Relaxed structures from a DFT study of interstitial H near the interface of amorphous HfO2 on monolayer MoS2

They can include metastable forms and reference structures, such as a clean host or a free molecule. Learned potentials proposed many of the starting structures, and made any amorphous part.

A periodic cell (H9Hf46Mo16O96S32, charge -1), relaxed in r2SCAN+rVV10:
199
Lattice="12.6898 0 0 0 10.9897 0 0 0 19.6023" pbc="T T T"
H 1.422 0.195 0.365
S 1.406 1.291 1.268
S 4.557 1.49 1.517
S 7.719 1.472 1.49
S 10.916 1.502 1.516
S 6.121 4.207 1.529
S 9.344 4.194 1.522
S 1.406 6.919 1.529
S 7.717 6.949 1.495
S 10.921 6.916 1.478
S 3.003 9.678 1.495
S 6.135 9.715 1.526
S 9.331 9.728 1.481
S 12.521 9.675 1.451
S 2.922 4.176 1.614
S 12.55 4.167 1.568
S 4.532 6.955 1.559
Mo 2.948 0.536 3.022
Mo 12.536 0.53 2.992
Mo 9.317 0.557 3.039
Mo 9.314 6.041 3.047
Mo 1.403 8.772 3.043
Mo 7.732 8.79 3.039
Mo 10.925 8.773 3.009
Mo 6.142 0.552 3.067
Mo 4.555 3.299 3.112
Mo 7.732 3.302 3.058
Mo 10.923 3.32 3.108
Mo 2.979 6.038 3.131
Mo 6.146 6.044 3.078
Mo 12.495 6.037 3.085
Mo 4.57 8.79 3.093
Mo 1.37 3.319 3.25
S 9.342 9.686 4.543
S 1.369 1.402 4.615
S 4.543 1.443 4.627
S 10.9 1.438 4.613
S 7.733 1.469 4.611
S 6.166 4.215 4.636
S 9.305 4.225 4.631
S 1.386 6.977 4.649
S 7.743 6.974 4.608
S 10.883 6.973 4.587
S 2.962 9.716 4.615
S 6.169 9.714 4.634
S 12.506 9.695 4.555
S 3.017 4.225 4.729
S 12.456 4.258 4.708
S 4.585 6.971 4.659
H 8.984 10.105 6.652
H 11.309 7.429 6.875
H 8.976 3.394 7.132
O 2.477 2.037 7.234
O 11.873 10.651 7.272
O 9.117 10.767 7.342
O 12.037 2.566 7.355
H 6.273 5.416 7.392
O 12.138 7.501 7.366
Hf 10.695 1.184 7.5
O 6.679 6.287 7.54
O 1.559 4.747 7.61
O 3.618 6.602 7.614
O 5.307 3.854 7.773
O 4.283 9.771 7.814
O 8.909 2.807 7.906
O 1.882 9.756 7.965
O 5.144 1.069 8.249
Hf 3.568 4.706 8.232
Hf 3.075 0.496 8.302
Hf 1.018 2.837 8.342
O 10.995 4.968 8.348
Hf 12.637 9.275 8.398
O 7.538 8.954 8.47
Hf 6.567 2.573 8.637
Hf 0.075 5.806 8.555
Hf 3.232 8.195 8.63
Hf 5.955 10.192 8.833
O 1.279 7.485 9.066
O 7.473 0.656 9.235
Hf 7.174 7.021 9.249
O 1.02 1.088 9.289
O 10.427 0.716 9.411
O 9.086 6.412 9.414
O 10.682 8.834 9.406
Hf 9.077 10.046 9.384
O 7.443 4.392 9.55
O 2.963 3.185 9.57
Hf 9.578 4.38 9.6
O 5.269 8.06 9.569
O 0.581 4.242 9.913
O 3.667 5.547 10.127
O 3.147 0.159 10.308
O 12.16 6.529 10.434
O 0.421 9.681 10.357
O 5.925 2.52 10.506
O 11.101 3.178 10.573
O 3.036 8.274 10.766
O 8.415 8.522 10.839
O 5.769 10.552 10.769
Hf 10.186 7.337 10.928
O 8.536 2.636 10.992
O 6.478 6.21 11.089
Hf 1.145 0.5 11.182
Hf 0.855 7.909 11.171
Hf 10.289 1.548 11.297
Hf 4.592 6.938 11.295
O 8.854 10.914 11.299
Hf 7.082 1.048 11.41
Hf 2.894 3.996 11.414
O 10.228 5.322 11.375
Hf 6.814 4.146 11.541
Hf 12.171 4.663 11.627
Hf 4.014 10.162 11.841
O 1.481 5.447 11.955
O 1.764 2.289 12.078
O 11.617 8.244 12.121
O 12.023 0.743 12.183
O 4.846 4.26 12.251
O 5.223 8.582 12.474
O 2.054 10.231 12.484
Hf 8.236 9.283 12.75
O 4.519 0.595 13.042
O 6.832 2.424 13.023
O 8.173 4.666 13.018
O 9.259 7.38 12.98
O 1.487 7.878 13.033
O 3.735 6.545 13.142
O 7.12 10.871 13.172
O 9.788 1.683 13.282
O 12.293 3.572 13.359
O 9.933 9.82 13.508
O 12.177 6.144 13.65
O 2.756 4.021 13.663
Hf 1.766 6.066 13.988
Hf 11.16 0.347 14.126
Hf 1.307 2.586 14.129
Hf 11.038 7.932 14.053
O 6.005 5.947 14.178
Hf 8.518 3.006 14.268
Hf 5.017 7.747 14.327
Hf 5.879 0.874 14.44
Hf 4.617 4.466 14.429
Hf 8.041 6.275 14.381
O 7.175 8.307 14.386
Hf 1.586 9.443 14.377
O 12.236 9.58 14.539
O 1.695 0.531 14.653
O 3.538 9.084 14.831
O 4.767 2.496 15.109
O 9.984 6.16 15.125
Hf 11.552 4.77 15.169
O 12.427 1.748 15.331
O 0.922 4.554 15.318
O 10.171 3.259 15.447
O 1.34 7.525 15.378
O 7.51 1.779 15.524
O 7.798 4.518 15.495
O 3.416 5.814 15.47
O 5.691 10.282 15.649
O 10.166 0.523 15.797
O 9.911 8.7 15.864
O 2.246 2.586 16.094
O 11.973 6.534 16.416
O 5.231 7.786 16.355
O 7.838 6.916 16.459
O 5.274 4.495 16.574
Hf 7.069 8.877 16.59
O 1.625 9.666 16.634
Hf 1.264 0.708 16.7
Hf 3.883 9.504 16.841
Hf 11.208 2.076 17.026
Hf 4.218 2.456 17.078
O 11.818 4.072 17.149
Hf 10.154 7.104 17.102
O 8.062 10.518 17.138
Hf 0.808 7.722 17.247
O 3.327 0.522 17.278
Hf 1.21 3.975 17.289
Hf 7.19 5.056 17.318
Hf 10.241 10.176 17.35
O 12.057 0.11 17.389
Hf 3.79 5.981 17.442
Hf 7.731 1.54 17.497
O 1.612 5.916 17.835
O 3.048 7.906 17.787
O 5.784 1.561 17.886
O 11.583 8.463 17.918
O 0.528 2.196 17.993
O 3.235 3.99 18.032
O 7.824 3.422 18.119
O 5.635 9.426 18.128
O 9.733 1.253 18.175
O 9.15 5.651 18.21
O 8.921 8.5 18.233
O 5.66 6.061 18.494
H 5.826 10.276 18.552
H 9.52 4.897 18.686
H 5.809 6.769 19.132
H 8.789 8.334 19.173

A periodic cell (H9Hf46Mo16O96S32, net moment 1 μB), relaxed in r2SCAN+rVV10:
199
Lattice="12.6898 0 0 0 10.9897 0 0 0 19.6023" pbc="T T T"
S 1.359 1.453 1.544
S 4.504 1.462 1.546
S 7.667 1.459 1.518
S 6.094 4.192 1.531
S 9.292 4.178 1.533
S 12.468 4.18 1.536
S 1.364 6.937 1.515
S 7.682 6.946 1.498
S 10.88 6.922 1.485
S 4.5 6.965 1.547
S 2.953 9.713 1.524
S 6.094 9.721 1.548
S 9.291 9.721 1.511
S 12.487 9.7 1.483
S 10.877 1.466 1.583
S 2.93 4.192 1.566
Mo 9.277 6.028 3.048
Mo 10.903 8.764 3.022
Mo 2.929 0.542 3.103
Mo 6.096 0.547 3.098
Mo 9.242 0.545 3.083
Mo 12.475 0.502 3.083
Mo 1.349 3.276 3.118
Mo 4.52 3.287 3.106
Mo 7.689 3.29 3.077
Mo 10.87 3.308 3.113
Mo 2.938 6.03 3.098
Mo 6.103 6.035 3.069
Mo 12.461 6.025 3.065
Mo 1.362 8.773 3.057
Mo 4.524 8.79 3.094
Mo 7.683 8.778 3.052
S 1.328 1.428 4.648
S 10.844 1.434 4.644
S 7.676 1.468 4.649
S 6.119 4.218 4.635
S 9.267 4.223 4.639
S 10.857 6.947 4.581
S 1.352 6.95 4.632
S 4.536 6.953 4.639
S 7.699 6.956 4.605
S 2.93 9.685 4.643
S 6.122 9.694 4.646
S 9.3 9.653 4.561
S 12.469 9.653 4.596
S 4.516 1.454 4.663
S 2.948 4.207 4.672
S 12.457 4.224 4.656
H 9.005 10.112 6.655
H 11.325 7.428 6.87
H 8.996 3.392 7.13
O 2.474 2.025 7.224
O 12.044 2.577 7.348
O 11.891 10.664 7.273
H 6.281 5.415 7.386
O 12.155 7.504 7.361
O 9.137 10.77 7.35
Hf 10.706 1.193 7.512
O 6.682 6.287 7.539
O 1.572 4.75 7.603
O 3.624 6.611 7.604
O 5.314 3.859 7.764
O 4.291 9.776 7.816
O 8.931 2.807 7.907
O 1.891 9.763 7.969
O 5.154 1.073 8.245
Hf 3.579 4.717 8.228
Hf 3.083 0.501 8.305
Hf 1.026 2.839 8.333
O 11.017 4.972 8.353
Hf 12.644 9.281 8.393
O 7.549 8.959 8.467
Hf 6.575 2.576 8.623
Hf 0.095 5.814 8.552
Hf 3.243 8.199 8.628
Hf 5.965 10.197 8.826
O 1.29 7.493 9.07
O 7.486 0.66 9.238
Hf 7.186 7.029 9.237
O 1.016 1.102 9.298
O 10.443 0.714 9.426
O 9.096 6.409 9.41
O 10.692 8.83 9.402
Hf 9.09 10.047 9.384
O 7.46 4.382 9.541
O 2.981 3.184 9.557
Hf 9.594 4.379 9.595
O 5.278 8.061 9.569
O 0.609 4.249 9.915
O 3.669 5.557 10.119
O 3.139 0.165 10.312
O 12.173 6.535 10.437
O 0.421 9.689 10.355
O 5.938 2.523 10.497
O 11.122 3.173 10.575
O 3.048 8.28 10.772
O 8.425 8.521 10.837
O 5.766 10.562 10.761
Hf 10.195 7.336 10.919
O 8.553 2.637 11.006
O 6.494 6.209 11.077
Hf 1.14 0.501 11.184
Hf 0.866 7.92 11.168
Hf 10.301 1.549 11.304
Hf 4.61 6.935 11.289
O 8.866 10.91 11.306
Hf 7.093 1.048 11.396
Hf 2.896 4 11.393
O 10.241 5.322 11.37
Hf 6.826 4.147 11.524
Hf 12.187 4.669 11.615
Hf 4.012 10.15 11.825
O 1.496 5.455 11.953
O 1.765 2.294 12.073
O 11.618 8.263 12.119
O 12.023 0.739 12.229
O 4.854 4.277 12.233
O 5.243 8.581 12.469
O 2.053 10.233 12.487
Hf 8.237 9.283 12.743
O 4.489 0.579 13.049
O 6.828 2.422 13.019
O 8.182 4.665 13.013
O 9.271 7.384 12.979
O 1.492 7.886 13.035
O 3.748 6.552 13.144
O 7.107 10.866 13.157
O 9.778 1.669 13.296
O 12.305 3.577 13.356
O 9.92 9.825 13.545
O 12.187 6.153 13.628
O 2.77 4.022 13.652
Hf 1.792 6.073 13.977
Hf 11.06 7.933 14.038
Hf 11.133 0.347 14.145
Hf 1.324 2.591 14.109
O 6.022 5.954 14.171
Hf 8.514 3.008 14.254
Hf 5.032 7.753 14.322
Hf 5.864 0.871 14.413
Hf 4.633 4.471 14.403
Hf 8.053 6.276 14.373
O 7.194 8.313 14.396
Hf 1.602 9.45 14.379
O 12.241 9.59 14.56
O 1.707 0.537 14.666
O 3.566 9.107 14.839
O 4.766 2.505 15.088
Hf 11.57 4.782 15.127
O 9.996 6.16 15.118
O 12.437 1.752 15.322
O 0.939 4.564 15.304
O 10.191 3.267 15.421
O 1.375 7.53 15.373
O 7.492 1.773 15.509
O 7.813 4.515 15.489
O 3.441 5.81 15.468
O 5.741 10.313 15.69
O 10.157 0.574 15.876
O 9.925 8.692 15.873
O 2.254 2.595 16.089
O 5.265 7.797 16.345
O 11.994 6.547 16.387
O 7.862 6.902 16.467
O 5.299 4.481 16.573
Hf 7.105 8.874 16.6
O 1.645 9.67 16.642
Hf 1.297 0.706 16.707
Hf 3.92 9.514 16.847
Hf 11.272 2.109 16.961
Hf 4.205 2.487 17.049
O 11.827 4.092 17.121
Hf 10.169 7.059 17.094
Hf 0.84 7.725 17.237
O 8.127 10.513 17.216
O 3.342 0.531 17.272
Hf 1.226 4.002 17.271
Hf 7.218 5.03 17.316
Hf 10.308 10.092 17.332
O 12.072 0.12 17.406
Hf 3.822 5.992 17.436
Hf 7.638 1.508 17.46
O 1.631 5.928 17.834
O 3.077 7.91 17.775
O 5.756 1.581 17.887
O 11.609 8.452 17.904
O 0.523 2.221 17.966
O 3.242 4.008 18.021
O 7.889 3.369 18.073
O 5.678 9.358 18.144
O 9.174 5.62 18.214
O 8.976 8.462 18.242
O 9.755 1.275 18.299
O 5.692 6.049 18.485
H 9.54 4.87 18.698
H 5.88 10.112 18.715
H 5.856 6.767 19.11
H 9.925 1.458 19.243
H 8.851 8.309 19.186

A periodic cell (H9Hf46Mo16O96S32, charge -1), relaxed in r2SCAN+rVV10:
199
Lattice="12.6898 0 0 0 10.9897 0 0 0 19.6023" pbc="T T T"
S 7.522 1.332 1.383
S 5.991 4.049 1.528
S 9.193 4.024 1.536
S 1.251 6.793 1.53
S 4.397 6.829 1.54
S 7.6 6.828 1.504
S 10.778 6.771 1.491
S 2.852 9.569 1.542
S 12.394 9.55 1.531
S 1.233 1.295 1.61
S 4.397 1.315 1.559
S 10.747 1.26 1.621
S 2.806 4.042 1.566
S 12.349 4.017 1.554
S 6.014 9.586 1.557
S 9.225 9.621 1.581
Mo 12.395 0.333 3.141
Mo 2.826 0.391 3.132
Mo 6.048 0.456 3.1
Mo 8.958 0.522 3.103
Mo 1.237 3.135 3.149
Mo 7.57 3.075 3.072
Mo 10.763 3.131 3.126
Mo 4.407 3.15 3.104
Mo 2.836 5.885 3.096
Mo 6.013 5.908 3.062
Mo 9.169 5.892 3.061
Mo 12.346 5.87 3.084
Mo 1.274 8.621 3.09
Mo 7.602 8.645 3.073
Mo 10.848 8.576 3.067
Mo 4.425 8.656 3.1
S 6.018 4.077 4.621
S 9.148 4.062 4.644
S 1.256 6.786 4.647
S 4.443 6.809 4.634
S 7.6 6.821 4.615
S 10.748 6.774 4.632
S 12.388 9.49 4.645
S 9.213 9.571 4.566
S 1.237 1.291 4.699
S 4.426 1.322 4.666
S 10.702 1.262 4.667
S 2.851 4.073 4.68
S 12.334 4.07 4.674
S 2.85 9.533 4.67
S 6.033 9.57 4.656
S 7.503 1.377 4.791
H 8.992 10.113 6.631
H 11.369 7.447 6.842
H 8.979 3.391 7.113
O 2.503 2.078 7.252
O 11.941 10.697 7.295
O 12.048 2.591 7.382
H 6.281 5.432 7.383
O 12.175 7.529 7.374
O 9.177 10.733 7.354
Hf 10.715 1.196 7.457
O 1.587 4.769 7.623
O 6.68 6.302 7.554
O 3.639 6.623 7.64
O 5.327 3.882 7.791
O 4.311 9.805 7.816
O 8.934 2.842 7.918
O 1.915 9.79 7.985
Hf 3.109 0.534 8.309
O 5.172 1.099 8.264
Hf 1.032 2.863 8.347
Hf 3.592 4.727 8.256
O 11.04 4.998 8.352
Hf 12.669 9.304 8.408
O 7.567 8.97 8.477
Hf 6.603 2.596 8.617
Hf 0.114 5.842 8.556
Hf 3.262 8.232 8.628
Hf 5.988 10.215 8.824
O 1.312 7.516 9.082
O 7.503 0.674 9.234
Hf 7.209 7.039 9.24
O 1.06 1.118 9.3
O 10.435 0.744 9.396
O 9.125 6.436 9.408
O 10.724 8.856 9.423
Hf 9.111 10.064 9.376
O 7.48 4.42 9.548
O 2.998 3.212 9.598
Hf 9.614 4.404 9.581
O 5.304 8.093 9.565
O 0.622 4.269 9.93
O 3.691 5.577 10.151
O 3.183 0.196 10.321
O 12.201 6.548 10.444
O 0.462 9.71 10.373
O 5.969 2.545 10.5
O 11.136 3.202 10.57
O 3.073 8.317 10.768
O 8.452 8.538 10.848
O 5.801 10.567 10.768
Hf 10.223 7.36 10.922
O 8.562 2.662 10.998
O 6.51 6.231 11.081
Hf 1.191 0.533 11.182
Hf 0.897 7.934 11.18
Hf 10.303 1.574 11.269
Hf 4.636 6.984 11.277
O 8.874 10.938 11.3
Hf 7.104 1.067 11.4
Hf 2.927 4.035 11.429
O 10.265 5.346 11.373
Hf 6.851 4.172 11.53
Hf 12.202 4.68 11.621
Hf 4.049 10.19 11.846
O 1.494 5.487 11.982
O 1.792 2.326 12.098
O 11.663 8.258 12.122
O 12.05 0.781 12.159
O 4.886 4.249 12.258
O 5.252 8.607 12.495
O 2.094 10.267 12.498
Hf 8.259 9.308 12.746
O 6.869 2.445 13.036
O 8.217 4.691 13.012
O 9.301 7.405 12.99
O 4.558 0.621 13.052
O 3.774 6.547 13.101
O 1.539 7.917 13.052
O 7.151 10.898 13.178
O 9.833 1.736 13.283
O 12.349 3.64 13.399
O 9.966 9.852 13.486
O 2.784 4.071 13.689
O 12.222 6.199 13.743
Hf 1.806 6.111 13.996
Hf 11.059 7.995 14.043
Hf 11.217 0.382 14.069
Hf 1.337 2.631 14.137
O 6.077 5.972 14.135
Hf 8.525 3.028 14.249
Hf 5.028 7.73 14.328
Hf 5.917 0.904 14.447
Hf 4.667 4.511 14.413
Hf 8.107 6.302 14.39
O 7.217 8.324 14.401
Hf 1.619 9.491 14.387
O 12.275 9.645 14.511
O 1.743 0.579 14.65
O 3.554 9.072 14.851
O 4.799 2.537 15.107
Hf 11.642 4.843 15.24
O 10.085 6.24 15.171
O 12.445 1.75 15.333
O 10.22 3.355 15.426
O 0.997 4.644 15.38
O 3.503 5.947 15.429
O 1.245 7.561 15.404
O 7.895 4.558 15.485
O 7.546 1.8 15.559
O 5.726 10.296 15.648
O 10.199 0.495 15.753
O 10.014 8.72 15.866
O 2.24 2.636 16.096
O 5.274 7.776 16.359
O 5.378 4.591 16.497
O 7.921 6.946 16.484
Hf 7.107 8.878 16.575
O 1.628 9.735 16.63
Hf 1.295 0.748 16.693
O 12.023 6.333 16.75
Hf 3.951 9.569 16.83
Hf 11.003 2.095 16.897
Hf 4.226 2.487 17.061
O 8.118 10.499 17.094
O 3.398 0.54 17.169
Hf 10.222 7.141 17.156
O 12.032 3.781 17.266
Hf 1.349 4.079 17.346
Hf 7.275 5.06 17.317
Hf 0.892 7.76 17.292
Hf 3.936 6.095 17.416
Hf 10.303 10.207 17.351
O 12.102 0.394 17.516
Hf 7.674 1.496 17.558
O 1.777 5.971 17.847
O 3.082 7.995 17.772
O 11.706 8.592 17.83
O 5.746 1.617 17.926
O 7.921 3.391 18.038
O 3.39 4.105 17.967
O 5.691 9.397 18.117
O 9.694 1.215 18.153
O 9.224 5.644 18.207
O 1.343 2.181 18.313
O 9.081 8.559 18.288
O 5.777 6.066 18.497
H 5.886 10.111 18.739
H 9.575 4.96 18.793
H 1.02 1.929 19.194
H 5.958 6.644 19.249
H 8.996 8.578 19.255

A periodic cell (H9Hf46Mo16O96S32, charge -1), relaxed in r2SCAN+rVV10:
199
Lattice="12.6898 0 0 0 10.9897 0 0 0 19.6023" pbc="T T T"
S 7.647 1.444 1.348
S 10.915 6.861 1.447
S 1.401 1.418 1.521
S 4.539 1.436 1.537
S 9.329 4.126 1.506
S 12.493 4.125 1.515
S 6.126 4.163 1.519
S 1.402 6.891 1.506
S 4.539 6.944 1.545
S 7.724 6.921 1.477
S 3.004 9.679 1.513
S 6.151 9.699 1.533
S 9.371 9.728 1.503
S 12.551 9.652 1.472
S 10.89 1.37 1.569
S 2.961 4.162 1.557
Mo 9.101 0.623 3.049
Mo 7.712 3.185 3.046
Mo 9.307 5.995 3.026
Mo 12.486 5.973 3.05
Mo 10.991 8.683 3.002
Mo 7.753 8.754 3.029
Mo 12.55 0.448 3.072
Mo 2.962 0.508 3.094
Mo 6.187 0.567 3.072
Mo 1.379 3.237 3.105
Mo 10.905 3.233 3.086
Mo 4.55 3.261 3.096
Mo 2.976 5.997 3.092
Mo 6.152 6.018 3.057
Mo 1.42 8.728 3.05
Mo 4.569 8.771 3.086
S 9.372 9.68 4.509
S 1.367 1.398 4.648
S 4.563 1.425 4.644
S 10.845 1.352 4.617
S 6.167 4.181 4.612
S 9.298 4.164 4.612
S 12.472 4.166 4.638
S 1.383 6.902 4.624
S 4.583 6.927 4.632
S 7.752 6.939 4.591
S 10.886 6.891 4.58
S 12.526 9.606 4.585
S 2.981 9.652 4.639
S 6.189 9.68 4.627
S 7.658 1.476 4.75
S 2.979 4.173 4.667
H 9.001 10.089 6.631
H 11.396 7.419 6.793
H 8.96 3.367 7.133
O 2.483 2.035 7.26
O 11.904 10.658 7.295
O 12.028 2.565 7.391
H 6.279 5.405 7.378
O 12.17 7.496 7.372
O 9.146 10.714 7.358
Hf 10.694 1.172 7.469
O 1.562 4.738 7.628
O 6.678 6.272 7.563
O 3.62 6.593 7.63
O 5.311 3.845 7.795
O 4.288 9.767 7.839
O 8.914 2.809 7.931
O 1.89 9.752 7.997
Hf 3.573 4.698 8.24
Hf 3.084 0.496 8.323
O 5.15 1.062 8.277
Hf 1.016 2.83 8.353
O 11.014 4.96 8.376
Hf 12.642 9.27 8.41
O 7.543 8.938 8.494
Hf 6.577 2.559 8.636
Hf 0.088 5.807 8.564
Hf 3.236 8.19 8.641
Hf 5.965 10.182 8.843
O 1.286 7.478 9.095
O 7.484 0.639 9.252
O 1.029 1.085 9.308
Hf 7.181 7.008 9.258
O 10.417 0.72 9.411
O 9.093 6.395 9.432
O 10.696 8.82 9.431
Hf 9.09 10.035 9.387
O 2.978 3.177 9.587
O 7.454 4.372 9.572
Hf 9.588 4.363 9.605
O 5.274 8.047 9.583
O 0.61 4.239 9.945
O 3.656 5.55 10.139
O 3.152 0.169 10.336
O 0.424 9.676 10.38
O 5.947 2.501 10.521
O 12.161 6.521 10.451
O 11.115 3.165 10.595
O 3.04 8.279 10.783
O 5.777 10.538 10.784
Hf 10.189 7.326 10.941
O 8.423 8.508 10.86
O 8.548 2.618 11.026
O 6.48 6.192 11.102
Hf 1.154 0.494 11.191
Hf 0.858 7.901 11.186
Hf 10.291 1.532 11.304
Hf 4.599 6.938 11.294
O 8.865 10.896 11.32
Hf 7.091 1.03 11.424
Hf 2.874 4.006 11.407
O 10.232 5.31 11.392
Hf 6.818 4.129 11.549
Hf 12.171 4.66 11.635
Hf 4.022 10.159 11.856
O 1.469 5.468 11.975
O 1.741 2.3 12.093
O 12.031 0.729 12.21
O 11.616 8.233 12.153
O 4.839 4.234 12.255
O 5.22 8.572 12.49
O 2.064 10.239 12.509
Hf 8.238 9.268 12.765
O 8.176 4.641 13.033
O 9.262 7.369 13.002
O 4.534 0.571 13.08
O 6.842 2.4 13.057
O 3.73 6.533 13.137
O 1.492 7.893 13.054
O 7.129 10.857 13.197
O 9.792 1.652 13.32
O 12.273 3.569 13.395
O 9.935 9.807 13.548
O 2.738 4.031 13.67
O 12.174 6.146 13.66
Hf 1.772 6.082 13.998
Hf 11.17 0.32 14.123
Hf 1.296 2.608 14.127
Hf 11.038 7.919 14.078
O 6 5.933 14.171
Hf 8.503 2.978 14.3
Hf 5.004 7.729 14.335
Hf 4.609 4.462 14.407
Hf 8.03 6.252 14.378
O 7.162 8.286 14.39
Hf 1.599 9.456 14.391
Hf 5.898 0.868 14.471
O 12.242 9.56 14.581
O 1.719 0.563 14.653
O 3.548 9.1 14.859
O 4.781 2.505 15.098
O 9.966 6.144 15.14
Hf 11.545 4.788 15.166
O 0.913 4.582 15.335
O 12.447 1.708 15.401
O 1.366 7.548 15.398
O 10.188 3.235 15.469
O 7.792 4.495 15.505
O 3.427 5.838 15.464
O 7.535 1.75 15.595
O 5.716 10.278 15.693
O 10.322 0.434 15.89
O 9.777 8.702 15.908
O 2.262 2.633 16.096
O 11.944 6.62 16.366
O 5.233 7.773 16.358
O 7.824 6.88 16.454
O 5.263 4.494 16.57
Hf 7.085 8.847 16.603
O 1.595 9.722 16.65
Hf 1.362 0.77 16.682
Hf 3.922 9.529 16.859
Hf 11.188 2.14 17.032
Hf 4.239 2.548 17.072
Hf 10.11 7.096 17.116
O 3.359 0.557 17.233
O 11.803 4.126 17.158
Hf 0.783 7.764 17.243
O 8.041 10.526 17.207
Hf 1.207 4.023 17.3
Hf 7.182 5.053 17.33
Hf 3.788 6.037 17.438
Hf 10.105 10.146 17.418
Hf 7.685 1.55 17.611
O 12.077 0.111 17.686
O 1.575 5.969 17.821
O 3.032 7.946 17.774
O 5.736 1.635 17.921
O 11.5 8.499 17.917
O 0.525 2.221 17.97
O 3.213 4.061 18.027
O 7.842 3.435 18.131
O 5.652 9.337 18.146
O 9.734 1.278 18.166
O 9.13 5.65 18.225
O 8.822 8.457 18.245
O 5.649 6.053 18.484
H 12.302 0.181 18.629
H 9.476 4.945 18.789
H 5.87 10.028 18.786
H 5.798 6.699 19.188
H 8.686 8.351 19.197
